Calculated properties

| Formula | Symmetry | Functional | Lattice constant a [Å] | Lattice constant c [Å] |
|---|---|---|---|---|
| KTlSe2 | I4/mcm | r²SCAN | 8.143 | 7.135 |